First-principles data

a-InGaZnO (In:Ga:Zn = 1:3:2), O atom (bonded to 2 Ga and 1 Zn; 2.81 Å from the defect) at an O vacancy holding two H (charge +2; as one H on metal and a hydroxyl; the missing O was bonded to 1 Ga and 3 Zn; nearest metals Zn at 1.8 Å, Zn at 1.9 Å, Ga at 2.2 Å, Zn at 2.9 Å and Ga at 3.3 Å)
functional: DFT (r2SCAN)
remark: such values missed their lab check; a learned potential made the glass
¹⁷O quadrupole coupling C_Q (eQV_zz/h): 5.72 MHz
η (EFG): 0.44

amorphous oxide of Ga and Zn in the atomic ratio 1:5, O atom (bonded to 2 Ga and 1 Zn; 2.91 Å from the defect) at interstitial H (charge -1; as H on metal; nearest metals Zn at 1.6 Å, Zn at 1.7 Å, Zn at 2.8 Å, Zn at 3.1 Å and Zn at 3.2 Å)
functional: LAK on r2SCAN geometries
remark: such values missed their lab check; a learned potential made the glass; usually not the lowest form at this charge; includes a lasting rearrangement of the glass
¹⁷O quadrupole coupling C_Q (eQV_zz/h): 4.54 MHz

amorphous oxide of In and Ga in the atomic ratio 3:1, O atom (bonded to 3 In and 1 Ga at 2.07 to 2.51 Å), defect-free, quenched sample 8
functional: DFT (r2SCAN)
remark: such values missed their lab check; a learned potential made the glass
¹⁷O quadrupole coupling C_Q (eQV_zz/h): 2.83 MHz
η (EFG): 0.53

amorphous In-Ga oxide (In:Ga = 1:5), O atom (bonded to 2 In and 1 Ga; to 1 In and 2 Ga without the defect; 2.41 Å from the defect) at an O vacancy (charge +2; the missing O was bonded to 1 In and 2 Ga; nearest metals Ga at 2.4 Å, Ga at 2.6 Å, In at 2.6 Å, In at 3.0 Å and Ga at 3.1 Å)
functional: HSE06 on r2SCAN geometries
remark: such values missed their lab check; a learned potential made the glass; includes a lasting rearrangement of the glass
¹⁷O quadrupole coupling C_Q (eQV_zz/h): 5.17 MHz